First-principles data

Compound; Space group; Case; Method; Remark; Number of unpaired electrons (q = -1); Number of unpaired electrons (q = -2)
As4BeMgSn2; I-4, No. 82; magnesium on the tin site, 2d site at (0, 0.5, 0.75); r2SCAN+rVV10 with HSE06 band edges; further charges may be stable; 1; 0.00